Calculated properties

Cs2NaIrCl6 [Fm-3m], -0.8% uniaxial strain along [110] by r²SCANh -> calculated direct gap E_g,dir 2.820 eV
BaCu3O4 [Cmmm], +4.5% uniaxial strain along [001], other dimensions held by PBEsol (remark: doubtful: two programs disagree under PBEsol) -> net magnetization 0.05 μB/atom
CsSnSb [R3m] by PBEsol -> V/N 40.3 Å3/atom
Sc3GeO [Pm-3m] by MACE-MPA-0 (machine-learned potential) -> ΔH_f -1.56 eV/atom